PBEsol gives the band of the O-H stretch of OH bonded to Hf and Zr (one mode per cell) at the reacting site after the step Hf-O-H* + ZrCl4 → Hf-O-ZrCl3* + HCl (earlier: HfCl4 binds at O-H and loses Cl as HCl, then H2O replaces the grafted group's Cl with OH, releasing HCl (three times)) on α-cristobalite SiO2(101) with 4.9 single silanols per nm² (1.6 nm² cell) (remark: the product may have lower forms) a mean length of the bonds involved in the stretch of 0.974 angstrom.
r²SCAN+rVV10 gives the band of the symmetric C-H stretch of CH3 bonded to Si (one mode per cell) at the reacting site after the step SiH3CH3(g) → SiH2CH3* + H* (at the two atoms of one dimer (bare Si and bare Ge)) on clean Si(001)-2×1 (2.4 nm² cell) (remark: the product may have lower forms) a mean length of the bonds involved in the stretch of 1.094 angstrom and a longitudinal interatomic force constant (Cartesian IFC) of the bond of 30.2 eV/Å².